Calculated properties

Sr2MgO2I2 [C2/m], +1% biaxial strain in the (001) plane by DFT-PBEsol => ΔE vs. the undeformed cell 1.308 meV per atom, average in-plane stress (tensile positive) 0.880 GPa
monoclinic CaGe2O5, +1.2% isotropic strain within the (100) plane by rigid-ion Morse (force field) => ΔE vs. the undeformed cell 3.321 meV per atom, average in-plane stress (tensile positive) 3.657 GPa
Cu5NiPt4 [P4/mmm, #123], +2% isotropic strain within the (001) plane by PET-OMat-S (machine-learned potential) => ΔE vs. the undeformed cell 2.583 meV per atom, average in-plane stress (tensile positive) 1.242 GPa
arsenic(III) selenide [C2/m, #12], +2% axial strain in the [010] direction by PET-OMAD-S+D3(BJ) (machine-learned potential) => ΔE vs. the undeformed cell 1.442 meV per atom, σ_uniaxial (tensile > 0) 1.142 GPa
Ni3Si4 [C2/m], +2.4% biaxial strain in the (010) plane, other dimensions held by SevenNet-l3i5 (machine-learned potential) => ΔE vs. the undeformed cell 14.33 meV per atom, average in-plane stress (tensile positive) 7.034 GPa
ordered MnSe0.5Te0.5 [Pmmn, #59], +3% isotropic strain within the (001) plane by PET-OMat-S (machine-learned potential) (remark: not the ground state) => ΔE vs. the undeformed cell 9.534 meV per atom, average in-plane stress (tensile positive) 2.269 GPa
C7H8N4S [P2_1, #4], ε_biax = -3% in the (001) plane, all other strains zero by rVV10 => ΔE vs. the undeformed cell 2.235 meV per atom, average in-plane stress (tensile positive) -1.427 GPa
dicobalt carbide [Pnnm, #58], -2.25% axial strain in the [100] direction by DFT-r2SCAN => ΔE vs. the undeformed cell 3.233 meV per atom, σ_uniaxial (tensile > 0) -5.073 GPa